DD-PBE0 gives interstitial H in amorphous InGaZnO4 of low density (5.24 g/cm³) (168-atom sample no. 6, Fermi level at the conduction band minimum, against ½H2) (remark: a learned potential made the glass; the activation energy is too high, to judge by measurements) a formation plus migration energy for long-range diffusion, from the lowest-energy site, charge state +1 of 1.11 eV.
DFT-HSE06 gives H_i in a-In-Ga-O (In:Ga = 1:2) (realization no. 3 of the 180-atom cell, electron chemical potential at the CBM, atomic reference ½H₂) (remark: a learned potential made the glass; the activation energy is too high, to judge by measurements) a formation plus migration energy for long-range diffusion, from the lowest-energy site, charge state +1 of 0.42 eV.
HSE06 (relaxed in HSE06) gives interstitial H in amorphous In-Zn oxide (In:Zn = 5:1) (174-atom sample no. 5, Fermi level at the conduction band minimum, against ½H2) (remark: a learned potential made the glass; the activation energy is too high, to judge by measurements) a formation plus migration energy for long-range diffusion, from the lowest-energy site, charge state +1 of -0.22 eV.
HISS gives vacant O site in amorphous Ga–Zn oxide (Ga:Zn = 1:5) (average over samples, Fermi energy at the conduction band bottom, with respect to ½O₂) (remark: a learned potential made the glass; not checked against measurements) a formation plus migration energy for long-range diffusion, from the lowest-energy site, charge state +2 of 5.42 eV.
DFT-r2SCAN predicts that oxygen vacancy in amorphous Ga₂O₃ (realization no. 7 of the 180-atom cell, electron chemical potential at the CBM, atomic reference ½O₂) (remark: a learned potential made the glass; not checked against measurements; corrected for the glass's own relaxation) has a formation plus migration energy for long-range diffusion, from the lowest-energy site, charge state +2 of 4.37 eV.
HISS gives interstitial hydrogen in amorphous indium gallium zinc oxide (In:Ga:Zn = 1:3:6) (average over samples, Fermi energy at the conduction band bottom, with respect to ½H₂) (remark: a learned potential made the glass; the activation energy is too high, to judge by measurements) a formation plus migration energy for long-range diffusion, from the lowest-energy site, charge state +1 of 0.87 eV.
HSE06 (relaxed in HSE06) gives vacant O site in amorphous In–Ga oxide (In:Ga = 2:1) (realization no. 4 of the 180-atom cell, electron chemical potential at the CBM, atomic reference ½O₂) (remark: a learned potential made the glass; not checked against measurements) a formation plus migration energy for long-range diffusion, from the lowest-energy site, charge state +2 of 3.07 eV.
DFT-r2SCAN gives O-vacancy defect in a-In-Ga-Zn-O of metal composition In:Ga:Zn = 3:1:1 (atomic) (realization no. 3 of the 168-atom cell, electron chemical potential at the CBM, atomic reference ½O₂) (remark: a learned potential made the glass; not checked against measurements) a formation plus migration energy for long-range diffusion, from the lowest-energy site, charge state +2 of 3.01 eV.
HISS gives an O vacancy in amorphous Ga-Zn oxide (Ga:Zn = 1:1) (162-atom sample no. 6, Fermi level at the conduction band minimum, against ½O2) (remark: a learned potential made the glass; not checked against measurements) a formation plus migration energy for long-range diffusion, from the lowest-energy site, charge state +2 of 6.25 eV.
DD-PBE0 gives interstitial H in amorphous In-Ga-Zn oxide (In:Ga:Zn = 1:3:2) (168-atom sample no. 2, Fermi level at the conduction band minimum, against ½H2) (remark: a learned potential made the glass; the activation energy is too high, to judge by measurements) a formation plus migration energy for long-range diffusion, from the lowest-energy site, charge state +1 of 1.18 eV.
DFT-HSE06 predicts that interstitial H in amorphous In-Ga oxide (In:Ga = 1:5) (180-atom sample no. 6, Fermi level at the conduction band minimum, against ½H2) (remark: a learned potential made the glass; the activation energy is too high, to judge by measurements) has a formation plus migration energy for long-range diffusion, from the lowest-energy site, charge state +1 of 0.86 eV.
DFT-HSE06 gives H_i in a-In-Ga-O (In:Ga = 3:1) (realization no. 3 of the 180-atom cell, electron chemical potential at the CBM, atomic reference ½H₂) (remark: a learned potential made the glass; the activation energy is too high, to judge by measurements) a formation plus migration energy for long-range diffusion, from the lowest-energy site, charge state +1 of -0.09 eV.